HfTiAuCu in No. 99 by r²SCAN -> formation energy -0.3 eV per atom
W₂IrRu in No. 123 by r²SCAN -> formation energy -0.1 eV per atom
Ba₃CaO₄ in No. 65 by PBEsol+D3 -> formation energy -2.9 eV per atom
Zr₂RuPd in No. 225 by HSE -> formation energy -0.7 eV per atom
YAgSeS in No. 156, 1 + 1 superlattice by PET-OMAD-S (machine-learned potential) -> formation energy -1.3 eV per atom
Mg2PbGeSb4 in I-4 by HSE -> formation energy -0.1 eV per atom
Ba2SeTe in P4/mmm by N12 -> formation energy -1.7 eV per atom
Ba2Ni3S5 in Cmmm by r²SCAN -> formation energy -1.1 eV per atom
RbAuTeSe₂ in No. 15 by LDA (remark: doubtful: it includes the strain energy of another functional's geometry) -> formation energy -0.4 eV per atom
Ag₂TlPBr₆ in No. 148 by rSCAN (remark: doubtful: it includes the strain energy of another functional's geometry) -> formation energy -0.6 eV per atom
Na₃SbS₂Se₂ in No. 42 by GGA-PBEsol -> formation energy -0.7 eV per atom
PdWP2 in P63/mmc by HSE -> formation energy -0.5 eV per atom
scheelite lutetium orthoniobate in No. 88 by HSE (remark: doubtful: two programs disagree under PBEsol) -> formation energy -3.3 eV per atom
Ta3MoZn2C2 in P3m1 by HSE -> formation energy -0.4 eV per atom
BeNbOsGa in F-43m by GGA-PBEsol -> formation energy -0.2 eV per atom
Rb₂ThCl₄IBr in No. 8 by r²SCAN -> formation energy -2.3 eV per atom
Al₄Sb₃P in No. 215 by HSE -> formation energy -0.3 eV per atom
CuAgHgSiSeTe₃ in No. 1 by HSE -> formation energy -0.3 eV per atom
SrIrSi in No. 129 by r²SCAN -> formation energy -0.8 eV per atom
Y5Te in P4/mmm by r²SCAN -> formation energy -0.4 eV per atom
MgTiF₆ (magnesium fluorotitanate) in No. 225 by GGA-PBEsol -> formation energy -3.5 eV per atom
Rb₂HgF₅ in No. 123 by vdW-DF3-opt2 -> formation energy -2.0 eV per atom
LaLu₃S₄F₄ in No. 44 by r²SCAN+D4 (remark: doubtful: it includes the strain energy of another functional's geometry) -> formation energy -3.3 eV per atom
MgGa₄P₄S in No. 160 by HSE (remark: doubtful: it includes the strain energy of another functional's geometry) -> formation energy -0.7 eV per atom